1. gaseous YH(OiPr)2, name: hydridodiisopropoxoyttrium: ωB97M-V//ωB97X-D3(BJ) weight of H-centered 1s orbitals in the vertical-ionization hole orbital 65 %, weight of O-centered 2p orbitals in the vertical-ionization hole orbital 13 %, weight of Y-centered 5s orbitals in the vertical-ionization hole orbital 10 %, weight of Y-centered 4d orbitals in the vertical-ionization hole orbital 5 %, vacated-MO fraction outside the free atoms' occupied AO shells (vertical ionization) 4 %, r_rms of the orbital vacated on vertical ionisation 1.8 angstrom